## amorphous InGaZnO4 with a low mass density of 5.53 g cm⁻³, O atom (neighbours Ga at 1.83 Å (which has 4 O), Zn at 2.05 Å (5 O), Zn at 2.20 Å (5 O), In at 2.27 Å (6 O); 3.55 Å from the defect) at an O vacancy (charge +2; the missing O was bonded to 1 In, 2 Ga and 1 Zn; nearest metals In at 2.4 Å, Ga at 2.5 Å, Zn at 2.5 Å, Ga at 2.7 Å and Ga at 3.3 Å), broadening width 1 eV, energies corrected to reproduce the experimental peak in ZnO
r²SCAN with half a core hole results
remark: not checked against measurements; a learned potential made the glass
peak cross-section of the O K-edge absorption (1st of 3 peaks): 1.19 Mb
peak cross-section of the O K-edge absorption (2nd of 3 peaks): 0.92 Mb
peak cross-section of the O K-edge absorption (3rd of 3 peaks): 0.67 Mb